IrCS₄ (P2₁/c), +1.5% strain along the [100] axis, no transverse cell relaxation
functional: PBEsol
average nearest-neighbor distance: 1.897 Å
distance from carbon to the closest atom in its first coordination shell: 1.575 Å
longest C–neighbour distance in the first coordination sphere: 1.575 Å

Hg₄SSeTe₂ (P3m1)
functional: Stillinger-Weber (force field)
polycrystalline shear modulus in the Voigt-Reuss-Hill approximation: 16.24 GPa
Hill-averaged Young's modulus: 43.85 GPa
C11: 70.03 GPa
C12: 38.84 GPa
C13: 35.86 GPa
C33: 77.35 GPa

tin cadmium oxide SnCdO₂ (P4mm)
functional: optB88-vdW
remark: doubtful: it relaxed to a cell whose proportions differ from the given one's by over 8%
V/N: 17 Å^3/atom

calcium tin oxide CaSnO₂ (P4mm), in the PbSnO₂ lattice
functional: PBEsol+D3(BJ)
lowest optical phonon frequency at Γ (imaginary shown as negative): 162.4 cm-1

HfTi4N5 (Immm), +3.6% shear strain between [010] and [001]
functional: GFN1-xTB (tight binding)
strain energy per atom: 3.788 meV/atom
shearing stress (τ): 3.588 GPa

α-cristobalite SiO₂ (P4₁2₁2)
functional: PW91
remark: doubtful: it includes the strain energy of another functional's geometry
energy relative to the C2221 phase: -6.09 meV/atom

ZrNbO4 (P-4m2), +0.75% biaxial strain in the (001) plane
functional: r²SCAN
V/N: 11 Å^3/atom

TaTiCrC (P-3m1)
functional: r²SCAN
density of electronic states g(E) within roughly 0.2 eV on either side of the Fermi level: 0.823 states/eV per atom

indium gallium selenide InGaSe₂ (P-6m2)
functional: PBE+D4
C33: 20.16 GPa
C44: 11.75 GPa

AlSb₂AsTe₅ (P3m1)
functional: PBE
remark: doubtful
density of electronic states g(E) within roughly 0.2 eV on either side of the Fermi level: 0.178 states/eV per atom

GeBi₂S₄, 2D sheet
functional: PBEsol
calculated energy gap: 0.0 eV

copper mercury sulfide CuHg₃S₄ (Pmm2), biaxially strained by +1% in the (010) plane
functional: PBEsol
calculated energy gap: 0.0 eV

ScMn2 (P63/mmc), on the lattice of TaMn2
functional: PBE
density of electronic states g(E) within roughly 0.4 eV on either side of the Fermi level: 1.084 states/eV per atom

HfSiC₂ (P6₃mc)
functional: rVV10
CBM effective mass: 0.34 mₑ

gallium aluminum arsenide Ga₂AlAs₃ (P3m1)
functional: PBE+D3(BJ)
V/N: 23 Å^3/atom

Cd-Pb compound Cd₇Pb (P4/mmm)
functional: RPBE
density of electronic states g(E) within roughly 0.2 eV on either side of the Fermi level: 0.384 states/eV per atom

ScAlN2 (P4/mmm)
functional: LDA
bulk modulus: 239 GPa

Nb2Ge (P-3m1)
functional: LDA
V/N: 18 Å^3/atom

tantalum niobium nitride TaNbN₂ (P-6), +3% axial strain in the [0001] direction
functional: LDA
density of electronic states g(E) within roughly 0.4 eV on either side of the Fermi level: 0.140 states/eV per atom

Lu₄Sb₂O (I4/mmm)
functional: MACE-MPA-0 (machine-learned potential)
remark: doubtful: it relaxed to a cell whose proportions differ from the given one's by over 8%
ΔHf: -1.4 eV per atom

Nb-Al compound Nb₃Al₅ (Pmmm)
functional: PET-OMAD-S (machine-learned potential)
ΔHf: -0.3 eV per atom

indium lithium oxide In₃Li₅O₄ (P2)
functional: PBEsol+D3(BJ)
density of electronic states g(E) within roughly 0.4 eV on either side of the Fermi level: 0.129 states/eV per atom

Ni2Cu3 (R-3m)
functional: PBEsol
ΔHf: 0.0 eV per atom

GeSi₄C₄Sn (P3m1), biaxially strained by +0.75% in the (0001) plane
functional: LDA
remark: doubtful
density of electronic states g(E) within roughly 0.2 eV on either side of the Fermi level: 0.196 states/eV per atom